Simulation summary

[r²SCAN] monoclinic Ti3Ni2Pt2As4 (Pm): E_form = -0.75 eV per atom
[r²SCAN] Fr2TlNbO4 (I-4): E_form = -2.07 eV per atom
[r²SCAN] tetragonal Nb4MoFe (P4/mmm): E_form = -0.02 eV per atom
[r²SCAN] orthorhombic CaZn2Ti2O7 (Imm2): E_form = -2.76 eV per atom
[r²SCAN] trigonal Sr3CaTc2N6 (P-3m1): E_form = -0.83 eV per atom
[r²SCAN] tetragonal Zr2RuGa8 (P4/mmm): E_form = -0.48 eV per atom
[r²SCAN] Mg4PdSn (C2/c): E_form = -0.33 eV per atom
[r²SCAN] monoclinic Rb3Pm2DyO6 (C2/m): E_form = -2.87 eV per atom
[r2SCAN+U] Eu2CrSnO6 (Fm-3m): E_form = -2.67 eV per atom
[r²SCAN] tetragonal ScMg4Pd15 (P4/mmm): E_form = -0.54 eV per atom
[r2SCAN+rVV10] monoclinic C3H10NO5P (P21/c): E_form = -0.81 eV per atom
[r2SCAN+U] trigonal BaInNpBr6 (P-31c): E_form = -1.83 eV per atom
[r²SCAN] orthorhombic Y3Pt2Si3 (Cmcm): E_form = -1.19 eV per atom
[r²SCAN] CrAm3N5 (I4/mcm): E_form = -1.13 eV per atom
[r2SCAN+rVV10] C5H8N12O5 (P-1): E_form = -0.08 eV per atom
[r2SCAN+rVV10] SrYAuSe3 (C2/m): E_form = -1.66 eV per atom
[r²SCAN] cubic Sr12Au6Al (Im-3): E_form = -0.52 eV per atom
[r²SCAN] monoclinic Rb4LiF6 (Cc): E_form = -2.62 eV per atom
[r²SCAN] orthorhombic Zr6FeNi (Amm2): E_form = -0.10 eV per atom
[r²SCAN] monoclinic Cr4Mn (C2/m): E_form = 0.05 eV per atom
[r2SCAN+rVV10] rhombohedral BaCaPBr (R3m): E_form = -1.80 eV per atom
[r²SCAN] cubic RbAcPd6O8 (Pm-3): E_form = -1.12 eV per atom
[r²SCAN] orthorhombic ScGeSi (Cmcm): E_form = -0.55 eV per atom
[r²SCAN] tetragonal LaSc2Ru (P4/mmm): E_form = -0.34 eV per atom
[r²SCAN] tetragonal Pd4Pt4Sb (I4/mmm): E_form = -0.20 eV per atom
[r2SCAN+rVV10] monoclinic NiBi3Te (P21/m): E_form = -0.04 eV per atom
[r²SCAN] orthorhombic La5Ge4 (Pnma): E_form = -0.95 eV per atom
[r²SCAN] tetragonal CaMg4Au2 (P42/mnm): E_form = -0.52 eV per atom
[r²SCAN] monoclinic BiGaHfO5 (C2/c): E_form = -2.41 eV per atom
[r²SCAN] rhombohedral IrPt3Sb8 (R-3): E_form = -0.49 eV per atom
[r²SCAN] trigonal CaCd2O3 (P-3m1): E_form = -1.92 eV per atom
[r²SCAN] hexagonal LaPd4Ga6 (P-6m2): E_form = -0.67 eV per atom